Within HSE06 on r2SCAN geometries, an In atom (neighbours O at 2.09, 2.15, 2.17, 2.17 and 2.20 Å; nearest metal Ga at 2.93 Å; 2.76 Å from the defect) at an O vacancy with one H 2.5 Å away (charge 0; as H on metal; the missing O was bonded to 2 In and 2 Zn; the metals nearest to the vacant site are In at 2.3 Å, Zn at 2.4 Å, Zn at 2.4 Å, In at 2.8 Å and Zn at 2.9 Å) in InGaZnO$_{4}$ in the amorphous state (remark: a learned potential made the glass; it may ionize in a larger cell; this form is never the stable one in HSE06) is found to have a local s spin magnetization inside the PAW sphere of 0.008 electrons, a p-orbital spin population in the atom's PAW sphere of 0.002 electrons and a local d spin magnetization in the PAW sphere of 0.000 electrons.
Within LAK on r2SCAN geometries, a Zn atom (neighbours O at 1.88, 1.93 and 1.98 Å; nearest metal Ga at 2.66 Å; 4.66 Å from the defect) with the most spin in its sphere at an O vacancy holding one H (charge 0; as H on metal; the missing O was bonded to 2 Ga and 1 Zn; nearest metals Ga at 1.7 Å, Zn at 2.0 Å, Ga at 2.3 Å, Zn at 3.2 Å and Ga at 3.3 Å) in a-InGaZnO (In:Ga:Zn = 1:3:6) (remark: a learned potential made the glass; this form is never the stable one in HSE06) is found to have a local s spin magnetization inside the PAW sphere of 0.072 electrons, a p-orbital spin population in the atom's PAW sphere of 0.080 electrons and a local d spin magnetization in the PAW sphere of 0.000 electrons.